r2SCAN gives Sc3In3GaN7 (space group R3m, rhombohedral) a mean electron mass of 0.48 m_e. PBEsol gives K2LiSb (space group F-43m) a mean electron mass of 0.14 m_e. PBEsol predicts that Ga3B2P5 (space group Imm2, orthorhombic) (remark: doubtful: the gap is so narrow that the bands may be inverted) has a mean electron mass of 0.32 m_e. PBEsol predicts that lithium magnesium borate (LiMgBO3) (space group P-1, triclinic) has a mean electron mass of 0.52 m_e.